When I substituting for Se (site 2 of 4) in Pb7Se4Te3 (Cm) (1 in 12) is calculated with HSE06 (remark: doubtful: it includes the strain energy of another functional's geometry), the substitution energy is 0.69 eV.